First-principles data

AgGa3Al [P63mc], (10-10) surface, 7.7 Å film | DFT (PBEsol) | work function φ 4.12 eV
orthorhombic AuAg5Ti4 [Amm2, #38] | DFT (r2SCAN) | computed E_gap 0.00 eV
monoclinic Al7Cu2Y2Ca [C2/m, #12], neutral vacancy on the Y sublattice, 36-atom simulation cell, with respect to the elemental phases | DFT (r2SCAN) | formation energy E_f 2.81 eV
ZrSnS4 [Pmc21], sheet, 2 layers | HISS | computed E_gap 1.57 eV
trigonal Al3InPAs3 [P3m1, #156], S replacing P (next to 3 Al and 1 In), 1/6 substitution | hybrid DFT (HSE06) (remark: doubtful: it includes the strain energy of another functional's geometry) | substitution energy E_sub 0.82 eV
cubic GaAl3Mn12 [Im-3m, #229] | DFT (PBEsol) | mean density of states in a window of roughly ±0.4 eV centred on E_F 1.364 states/eV per atom | DOS spin polarization near E_F 39.19 % | maximum local spin moment 1.494 μ_B | magnetocrystalline anisotropy energy (MAE, easy axis positive) 0.000 meV atom⁻¹ | volumetric magnetocrystalline anisotropy K_mc (positive for easy axis, negative for easy plane) 0.000 MJ/m³ | m_L (most magnetic element) 0.009 μ_B
trigonal HgSbAs [P3m1, #156], (11-20) slab, 15.8 Å slab | BEEF-vdW | mean density of states in a window of roughly ±0.2 eV centred on E_F 0.126 states/eV per atom
Ti2Ge [I4/mcm] | PBEsol+DMFT | highest long-lived on-site d-electron moment in the paramagnetic (PM) phase 0.097 μ_B | maximum instantaneous local moment of a d shell 1.650 μ_B | quasiparticle mass renormalisation 1.184
Cs2NaAs [P63/mmc] | hybrid DFT (HSE06) | mass density 3.562 g cm⁻³ | mean distance to the closest neighbouring atom 3.411 angstrom | cell length a 5.394 angstrom | length of lattice vector c 13.46 angstrom | average nearest-neighbor distance around Cs (CN = 11) 3.942 angstrom
hexagonal ZnTi4GeC2 [P-6m2, #187], (11-20) slab, 6.1 Å slab | DFT-LDA (remark: doubtful: it includes the strain energy of another functional's geometry) | specific surface energy 2.56 J/m²
Zr3Nb2Ge3 [P63/mcm], Sn substituting for Ge, 1 in 12 | optB86b-vdW (remark: doubtful: it includes the strain energy of another functional's geometry) | substitution energy E_sub 0.95 eV
Pt2AuSn4, (0001) film, about 9 Å thick (on the ordered crystal's own axes) | WC | work function φ 4.03 eV
hexagonal Al3MnSc3Si2 [P-62m, #189], (10-10) slab, 5.7 Å slab | hybrid DFT (HSE06) (remark: not the ground state; doubtful: it includes the strain energy of another functional's geometry) | specific surface energy 1.53 J/m²
orthorhombic HgCd2S2Se [Imm2, #44] | DFT (PBEsol) | mean atomic volume 26.0 Å³ per atom
cubic Ni2GeO4 [Fd-3m, #227], Cl replacing O, 1/32 substitution | hybrid DFT (HSE06) (remark: doubtful: it includes the strain energy of another functional's geometry) | substitution energy E_sub 4.19 eV
LaAlTaNbO8 [P2] | SCAN (remark: doubtful) | CBM effective mass 5.30 m_0
monoclinic PtPdCo3Fe2 [Cm, #8] | DFT (PBEsol) | bulk modulus B_0 223 GPa
triclinic Pt5Se6Te4 [P-1, #2], P replacing Se (site 2 of 3), 1/12 substitution | rVV10 | substitution energy E_sub 0.29 eV
hexagonal CrMoTa2N4 [P-6m2, #187], (11-20) slab, 7.1 Å slab | PET-OMat-S (machine-learned potential) | specific surface energy 2.06 J/m²
CuSn2S4 [Fd-3m] | DFT (r2SCAN) | cell length a 10.59 angstrom
Ti4IrAu [P4/mmm], Cu substituting for Ir, 1 in 4 | optPBE-vdW | substitution energy E_sub 1.70 eV
rhombohedral ZnSrO2 [R-3m, #166], (11-20) slab, 3.8 Å slab | DFT-LDA (remark: doubtful: it includes the strain energy of another functional's geometry) | specific surface energy 0.52 J/m²
rhombohedral FrICl2 [R-3m, #166], Se replacing I, 1/8 substitution | hybrid DFT (HSE06) | computed maximum gap around the Fermi energy 1.593 eV | total spin moment m_s of the cell 1 μ_B | maximum local spin moment 0.504 μ_B
Cr12AlGaGe2 [Fm-3] | WC (remark: doubtful: it includes the strain energy of another functional's geometry) | ΔE_mix vs. Pm-3 Cr6GaGe and Pm-3 Cr6AlGe -1.193 meV atom⁻¹
Ni2AuCu8 [C2/m], (001) surface, 11.0 Å film | r2SCAN+rVV10 (remark: doubtful: it includes the strain energy of another functional's geometry) | specific surface energy 2.55 J/m²
ZrTiNi2Ge2 [R3m], (11-20) surface, 4.0 Å film | hybrid DFT (HSE06) | VBM depth below vacuum 4.19 eV
tetragonal Ga2Zn2Y [P4/nmm, #129], (100) slab, 8.1 Å slab | hybrid DFT (HSE06) | computed E_gap 0.00 eV
orthorhombic CuMg2 [Fddd, #70] | BEEF-vdW | mean density of states in a window of roughly ±0.4 eV centred on E_F 0.335 states/eV per atom
cubic Al2CoFe [Fm-3m, #225], (110) slab, 4.0 Å slab | HISS | computed E_gap 0.00 eV
monoclinic Pt2SnO6 [C2/m, #12] | GW (G₀W₀@PBEsol) | computed E_gap 2.89 eV
tetragonal Al2InP2As [I-4m2, #119], (100) slab, 6.0 Å slab | DFT (r2SCAN) | EA 4.84 eV
hexagonal InRuLa [P-62m, #189], (10-10) slab, 6.4 Å slab | DFT (r2SCAN) | specific surface energy 0.95 J/m²